DFT results

We ran RPBE//rev-vdW-DF2 on CH₃CH₂OH adsorbed on a Ru(0001) slab already carrying 3.1 Me-amd per nm² (1.59 nm² cell, Me-amd: N,N'-dimethylacetamidinate) (remark: the same calculation in rev-vdW-DF2 missed its lab check on clean surfaces) and found that its energy of adsorption (negative = exothermic) is 0.78 eV.